{"formula": "intermetallic Hf3RuIn2", "sg": "P4/mmm, no. 123", "xc": "LAK", "ΔHf [eV atom⁻¹]": -0.35}
{"formula": "InGa5Sb6", "sg": "Pmm2", "xc": "PET-OMat-S (machine-learned potential)", "ΔHf [eV atom⁻¹]": -0.13}
{"formula": "ScAl4Sb4P", "sg": "I-4, no. 82", "xc": "DFT (LDA)", "ΔHf [eV atom⁻¹]": -0.27}
{"formula": "TaVCSi", "sg": "P-3m1", "xc": "rSCAN", "remark": "doubtful: it includes the strain energy of another functional's geometry", "ΔHf [eV atom⁻¹]": -0.58}
{"formula": "TaHfCN", "sg": "R3m", "xc": "hybrid DFT (HSE06)", "ΔHf [eV atom⁻¹]": -1.20}
{"formula": "sodium barium lanthanum iodide (NaBaLaI6)", "sg": "P3, no. 143", "xc": "MACE-MPA-0 (machine-learned potential)", "ΔHf [eV atom⁻¹]": -1.70}
{"formula": "CdZn4S4Se", "sg": "Imm2, no. 44", "xc": "DFT (r2SCAN)", "ΔHf [eV atom⁻¹]": -0.92}
{"formula": "intermetallic Ti6HfV2In3", "sg": "Cmmm, no. 65", "xc": "PET-OMat-S (machine-learned potential)", "ΔHf [eV atom⁻¹]": -0.08}